r2SCAN+rVV10 shifted to the HSE06 gap predicts that I₆KPa (C2/m, No. 12) has a refractive index at 589 nm (at 29° from c) of 2.19, a refractive index at 589 nm (at 13° from a) of 2.22 and a refractive index at 589 nm (along b) of 2.24.